Calculated properties

We ran DFT-r2SCAN on Li2Be2PBi (P4mm, no. 99) and found that its electron effective mass is 0.32 electron masses. We ran DFT-r2SCAN on SrAuH3 (R3m, no. 160) and found that its electron effective mass is 0.33 electron masses.